First-principles data

We ran r2SCAN+rVV10 on tetragonal barium gallium selenide BaGa2Se4 (I422, no. 97) and found that its root-mean-square displacement of Ba along one axis at 0 K is 0.043 Å, its root-mean-square displacement of Ga along one axis at 0 K is 0.045 Å and its root-mean-square displacement of Se along one axis at 0 K is 0.046 Å. We ran r²SCAN on rhombohedral Ba7Bi(BO3)6 (R-3, no. 148) and found that its formation energy is -2.83 eV atom⁻¹.